First-principles data

ScSBr (P42/mmc) by r2SCAN with independent particles and HSE06's gap, where absorption reaches 1 per μm (remark: 0.82 eV above the gap) -> E(α = 1 μm⁻¹) 3.23 eV
rhombohedral MgTiF6 (R-3) by r2SCAN with independent particles and HSE06's gap, where absorption reaches 1 per μm -> E(α = 1 μm⁻¹) 7.07 eV
B1 CsF, gap: own, wavelength: 589, thickness: 500 by r2SCAN with independent particles and r2SCAN's gap, where absorption reaches 1 per μm (remark: by direct transitions alone, 0.38 eV above the indirect gap) -> E(α = 1 μm⁻¹) 6.52 eV
monoclinic SbBO3 (P21), gap: HSE06, wavelength: 589, thickness: 500 by r2SCAN with independent particles and HSE06's gap, where absorption reaches 1 per μm (remark: by direct transitions alone, 0.06 eV above the indirect gap) -> E(α = 1 μm⁻¹) 4.98 eV
CdInBr3 (Pm-3m), gap: HSE06, wavelength: 589, thickness: 500 by r2SCAN with independent particles and HSE06's gap, where absorption reaches 1 per μm (remark: by direct transitions alone, 0.75 eV above the indirect gap) -> E(α = 1 μm⁻¹) 2.74 eV
monoclinic NaLiBe2F6 (C2/c), gap: G0W0, wavelength: 157, thickness: 500 by r2SCAN with independent particles and G0W0's gap, where absorption reaches 1 per μm -> E(α = 1 μm⁻¹) 13.42 eV
2H-LiNbSe2 (P63/mmc) by r2SCAN+rVV10 with independent particles and HSE06's gap, where absorption reaches 1 per μm (remark: by direct transitions alone, 0.69 eV above the indirect gap) -> E(α = 1 μm⁻¹) 1.71 eV
defect chalcopyrite CdIn2Te4 (I-4) by r2SCAN+rVV10 with independent particles and r2SCAN+rVV10's gap, where absorption reaches 1 per μm -> E(α = 1 μm⁻¹) 1.42 eV
tetragonal Rb2PtCl4F2 (I4/mmm) by r2SCAN+rVV10 with independent particles and HSE06's gap, where absorption reaches 1 per μm (remark: 0.81 eV above the gap) -> E(α = 1 μm⁻¹) 4.03 eV
tetragonal Cu2HgI4 (I-4), gap: HSE06, wavelength: 589, thickness: 500 by r2SCAN+D4 with independent particles and HSE06's gap, where absorption reaches 1 per μm -> E(α = 1 μm⁻¹) 1.76 eV
trigonal NaMg4AlP4 (P-3m1), gap: HSE06, wavelength: 589, thickness: 500 by r2SCAN with independent particles and HSE06's gap, where absorption reaches 1 per μm (remark: 1.22 eV above the gap) -> E(α = 1 μm⁻¹) 2.41 eV
RbNbS2 (R3m), gap: HSE06, wavelength: 589, thickness: 500 by r2SCAN+rVV10 with independent particles and HSE06's gap, where absorption reaches 1 per μm (remark: by direct transitions alone, 0.40 eV above the indirect gap) -> E(α = 1 μm⁻¹) 1.54 eV